## Hg3Zn3SSe5 (space group P3m1)
AM05 results
remark: doubtful: it includes the strain energy of another functional's geometry
energy of formation: -0.4 eV per atom